Computed values

MgSc2Se4 (R-3m); PET-OMAD-S+D3(BJ) (machine-learned potential); formation energy -1.29 eV/atom
ordered BaS0.25Se0.75 (Pmmm); WC; formation energy -2.24 eV/atom
ScV3B8 (P6/mmm); TM; formation energy -0.86 eV/atom
Ca2LaBiO6 (C2/m); MACE-MPA-0 (machine-learned potential); formation energy -2.52 eV/atom
In2PBi (I-42d); HSE; formation energy -0.16 eV/atom
BaSr2Mg (Fm-3m); vdW-DF3-opt2; formation energy 0.02 eV/atom
KNa2InCl6 (R-3); r²SCAN; formation energy -1.84 eV/atom
AgHg2InSe2S2 (Cm); PBEsol+D3(BJ) (remark: doubtful: it includes the strain energy of another functional's geometry); formation energy -0.23 eV/atom
Cu2InGaO4 (C2/m); LDA; formation energy -1.39 eV/atom
Au8SF6 (R-3); HSE; formation energy -0.41 eV/atom
Ti3Te (Cmcm); optB88-vdW (remark: doubtful: it includes the strain energy of another functional's geometry); formation energy -0.28 eV/atom
CdGa4As4S (R3m); r²SCAN; formation energy -0.52 eV/atom